| Formula | System | Method | Ground-state q_Bader(Co) [e] | Co Bader charge (core-hole state, incl. hole charge) [e] |
|---|---|---|---|---|
| bare CoSi2(111), ending in a Si-Co-Si trilayer | surface Co atom (bonded to 7 Si, and to S of the adsorbate; 0.5 Å below the adsorbate-free surface's top heavy atom) beside intact adsorbed thiophene, coverage 0.91 per nm² | r²SCAN on r²SCAN+rVV10 geometries | -0.86 | -0.63 |